According to r²SCAN, O_N in the TiN(001)/m-HfO2(010)/TiN(001) stack (topmost electrode plane facing the oxide at interface 1, 5 Ti ligands, Ns = 9.4×10¹³ cm⁻²) (remark: one site in one model; not checked against measurements) has a defect formation energy, EF set by the metal electrode, μ from the total energies of the O2 and N2 molecules of -2.13 eV.